First-principles data

| formula | system | functional | remark | transition-state I–H bond length for the bond being broken [angstrom] | abs(ν_imag) at the TS, rigid slab [cm⁻¹] | Q_ads^TS (Bader, net) [e] | zero-point energy contribution to the forward activation barrier [eV] |
|---|---|---|---|---|---|---|---|
| the reaction HI* → H* + I* on Ru(0001) precovered with 1.9 chd per nm² | 1.59 nm² cell, chd: 1,3-cyclohexadiene | rev-vdW-DF2 | the saddle is mainly another motion than the bond's breaking | 1.76 | 272 | 0.01 | -0.02 |